Crystal & Space group & Method & Result \\
\hline
NiRh$_{2}$Pt$_{6}$ intermetallic & C2/m & DFT (r2SCAN) & electronic DOS at the Fermi energy 1.15 per eV per atom \\
Sc$_{4}$PTe$_{2}$Se & P2/m & DFT (r2SCAN) & unscreened intraband plasma energy 3.00 eV; minimum Drude plasma frequency over polarization directions 2.02 eV; lowest plasmon energy 17.37 eV; absorptance averaged over the solar spectrum in the opaque limit 59 %; daylight transmission at 10 nm thickness 51 %; spectral width of the indefinite-permittivity range 0.53 eV \\
Ni$_{3}$Pd$_{4}$ intermetallic & C2/m & DFT (r2SCAN) & μ_0M_s 0.49 T; electron spin polarisation at ε$_{F}$ -73 % \\
Rb3SbSe3 & P213 & r2SCAN+rVV10 & bulk modulus 15 GPa \\